Calculated properties

formula; space group; theory; result
CeHPo; P-6m2; r2SCAN meta-GGA; maximum spin moment within an atomic sphere 0.95 Bohr magnetons
orthorhombic AgTaO3; Cmcm; r2SCAN meta-GGA; "average Bader volume of Ag 16.5 Å3; average Bader volume of Ta 8.8 Å3; average Bader volume of O 11.8 Å3"
NbVMn; Imma; r2SCAN meta-GGA; "average net Bader charge per Nb atom 0.61 e; average net Bader charge per V atom 0.21 e; average net Bader charge per Mn atom -0.82 e"
Ca2MnBr6; C2/m; r2SCAN+U+rVV10; conduction-band effective mass 2.00 mₑ
ordered AmSe1.75S0.25; P1; r2SCAN meta-GGA; "free-carrier plasma frequency 2.63 eV; v_F,rms 2.51 ×10⁵ m/s; resistivity–mean free path product (ρλ) 27.9 ×10⁻¹⁶ Ω m²; lowest free-carrier plasma energy 1.15 eV; ω_p,max 3.39 eV; ρλ product along the best axis 21.6 ×10⁻¹⁶ Ω m²"
ZrTi3As2P2; P3m1; r2SCAN meta-GGA; "average net Bader charge per Zr atom 1.65 e; average net Bader charge per Ti atom 1.49 e; average net Bader charge per As atom -1.34 e; average net Bader charge per P atom -1.72 e"
Rb3ScCr2Se6; C2/m; r2SCAN+rVV10; "conduction-band density-of-states effective mass 2.6 mₑ; effective density of states in the conduction band at room temperature 1.1e+20 cm⁻³; energy offset of the next same-spin conduction band 0.08 eV; opposite-spin CB edge relative to the overall CB minimum 0.40 eV; effective mass of holes 1.3 mₑ; valence-band density-of-states effective mass 1.5 mₑ"
SnSbO2Br; Cmcm; r2SCAN meta-GGA; "absolute value of eQV_zz/h at the bromine nucleus 46.4 MHz; frequency of the uppermost Br NQR line 23.3 MHz"
KCdAsCl6; P312; r2SCAN+rVV10; "absolute value of eQV_zz/h at the chlorine nucleus 22.0 MHz; frequency of the uppermost Cl NQR line 12.4 MHz"
GaHf4S8; R-3m; r2SCAN meta-GGA; "ε_2 at 3 eV excluding the intraband (Drude) term 14; ε_2 at 5 eV excluding the intraband (Drude) term 4.9"
Ti3AlO; Pm-3m; r2SCAN meta-GGA; "J_s 0.24 T; spin polarization at E_F 31 %"
C22H18Cr2HgO10; P-1; r2SCAN+rVV10 shifted to the HSE06 gap; "direct absorption onset at α = 1 μm⁻¹ 3.41 eV; computed energy difference ΔE (absorption onset minus band gap) 0.02 eV; direct absorption onset at α = 10 μm⁻¹ 3.41 eV; direct absorption coefficient at 589 nm 0.00 per μm; limiting efficiency of a 0.5-micrometre-thick solar cell based on the direct absorption spectrum 1.6 %"
Hg2In2Cl3; P-1; r2SCAN+rVV10; average volume per atom 28.5 A^3/atom
BaAg2GeSe2S2; C2; r2SCAN+rVV10; "elastic modulus c11 55.5 GPa; elastic modulus c12 36.9 GPa; elastic modulus c13 23.0 GPa; elastic modulus c22 101 GPa; elastic modulus c23 42.3 GPa; elastic modulus c33 58.2 GPa"
CaNiSn3; I4mm; r2SCAN meta-GGA; "minimum Ni–Sn interatomic distance 2.45 Å; minimum Ca–Sn interatomic distance 3.37 Å"
BaMoCl6; R-3; HSE06 hybrid DFT; maximum absolute site-projected moment within Mo spheres 1.40 Bohr magnetons